Q: What does Stillinger-Weber (force field) give for CdHgZnSe3 (Imm2)?
A: The G_H is 25.10 GPa, the Hill-averaged Young's modulus is 65.62 GPa, the ν_H is 0.307, the speed of sound (longitudinal, polycrystalline) is 3.715 km s⁻¹, the polycrystalline transverse sound velocity is 1.961 km s⁻¹ and the elastic-constant Debye temperature T_D is 220.1 K.

Q: What does HSE give for AgKNbO₄Rb (I4̄)?
A: The max. Γ phonon freq. (computed cell) is 833.0 1/cm.

Q: What does optB88-vdW give for TiTa2Mo (Fm-3m)?
A: The lowest zone-center optical phonon frequency (negative if imaginary) is 109.8 1/cm.

Task: estimate the HSE06+BSE result for MgTe (R3m).
Answer: refractive index n at 589 nm with electron-hole interaction 2.729

Task: estimate the vdW-DF-C09 result for AlCu₂Pt (F4̄3m).
Answer: average DOS within approximately ±0.2 eV of the Fermi level 0.311 states/eV per atom and average band velocity magnitude at E_F 10.35 10⁵ m/s

Task: estimate the PET-OMAD-S (machine-learned potential) result for AgRbS (P6₃/mmc).
Answer: G_H 20.01 GPa, Hill-averaged Young's modulus 50.65 GPa, elastic stiffness coefficient c11 85.48 GPa, elastic stiffness coefficient c12 39.73 GPa, elastic stiffness coefficient c13 14.64 GPa and elastic stiffness coefficient c33 43.86 GPa

Task: estimate the GGA-PBEsol result for B5N3P2 (Cm).
Answer: calculated bandgap energy 0.0 eV

Q: What does MACE-MPA-0 (machine-learned potential) give for CuMgPd₂ (Fm3̄m)?
A: The V/N is 15 Å3/atom.